First-principles data

intermetallic Ni2InCuSn4 (space group #164)
functional: AM05
electronic density of states near the Fermi level (within about 0.2 eV): 0.428 states/eV per atom

Zr2Zn3Al3 (space group Pmmm)
functional: DFT (LDA)
electronic density of states near the Fermi level (within about 0.2 eV): 0.298 states/eV per atom

MoB (space group I41/amd), +2% uniaxial strain along [001]
functional: DFT (LDA)
electronic density of states near the Fermi level (within about 0.2 eV): 0.345 states/eV per atom

intermetallic TiCoCu (space group #107), biaxial ε_∥ = +0.8%, (001) plane
functional: DFT-r2SCAN
electronic density of states near the Fermi level (within about 0.2 eV): 0.637 states/eV per atom
average Fermi velocity: 2.575 10⁵ m/s
degree of spin polarisation around E_F: -47.12 %
highest spin magnetic moment among all atomic sites: 1.283 μB
E(ε) − E(0): 1.207 meV/atom
mean in-plane stress σ_∥ (positive = tensile): 1.981 GPa

intermetallic MgScAl6 (space group #123)
functional: WC
electronic density of states near the Fermi level (within about 0.2 eV): 0.407 states/eV per atom

intermetallic NbTa4Mo (space group #12)
functional: DFT-r2SCAN
electronic density of states near the Fermi level (within about 0.2 eV): 0.994 states/eV per atom
arithmetic mean of the Voigt and Reuss shear moduli: 66.36 GPa
polycrystalline Young's modulus (Hill): 179.8 GPa
isotropic Poisson ratio (VRH): 0.355
v_L (polycrystal): 4.540 km/s
aggregate shear-wave velocity V_S: 2.151 km/s

Ag6ZnGa (space group P-6m2), at 9 GPa
functional: EV93
remark: doubtful: the k-mesh, or the interpolation on it, may be too coarse
electronic density of states near the Fermi level (within about 0.2 eV): 0.271 states/eV per atom

AlPd3 (space group Pm-3m)
functional: DFT-PBEsol
electronic density of states near the Fermi level (within about 0.2 eV): 0.804 states/eV per atom
average Fermi velocity: 3.524 10⁵ m/s